Computed values

PBE+D3(BJ) predicts that a sheet of SbBr3 (space group R-3) (4 layers) has a cleaving energy of 0.19 J m⁻². As measured, CsCl (Pm-3m) has an ionisation energy of 7.71 eV (photoelectric threshold). PBEsol gives the rock-salt CsCl (001) surface (13.8 Å film) a valence band maximum below the vacuum level of 5.82 eV.